DFT results

We ran r2SCAN ΔSCF on r2SCAN+rVV10 geometries on a surface Ru atom (bonded to H and 9 Ru, and to C and Si of the adsorbate; level with the adsorbate-free surface's top heavy atom) beside reacted SiMe2Cl2 (split into C2H6ClSi (on Ru) and Cl (on Ru)) on pristine Ru(0001) (coverage 0.99 per nm²) (remark: its lab check passed, but had no case like this; other products may be lower) and found that its core-level Ru 3d5/2 binding energy (from the Fermi level, calibrated to one measured line) is 279.72 eV, its core-level Ru 3d5/2 binding-energy shift (relative to the substrate's own line) is -0.27 eV, its initial-state part of the Ru 3d5/2 shift (relative to the substrate's own line) is -0.22 eV and its final-state (screening) part of the Ru 3d5/2 shift (relative to the substrate's own line) is -0.05 eV.